We ran r2SCAN meta-GGA on a Ga atom (bonded to 4 O; to 5 O without the defect; 3.14 Å from the defect) at an O vacancy holding one H (charge -1; as H on metal; the missing O was bonded to 1 In and 2 Zn; nearest metals Zn at 1.2 Å, In at 1.9 Å, Zn at 2.1 Å, Ga at 3.1 Å and Zn at 3.7 Å) in low-density non-crystalline InGaZnO4 (mass density 5.53 g/cm³) (remark: such values missed their lab check; a learned potential made the glass; metals trap two of the electrons, and in HSE06 such forms are almost never as stable as charge +1; includes a lasting rearrangement of the glass) and found that its ⁷¹Ga C_Q is -10.0 MHz and its asymmetry ηQ of the quadrupole coupling tensor is 0.67.